We ran r2SCAN on r2SCAN+rVV10 geometries on a surface Hf atom (bonded to 6 O, and to N of the adsorbate; 1.3 Å below the adsorbate-free surface's top heavy atom) beside intact adsorbed pyridine on bare monoclinic HfO2(-111) (coverage 0.76 per nm²) and found that its atoms-in-molecules (AIM) charge on Hf in the ground state is 2.63 e and its final-state Bader charge of Hf, including the core-hole charge is 2.77 e.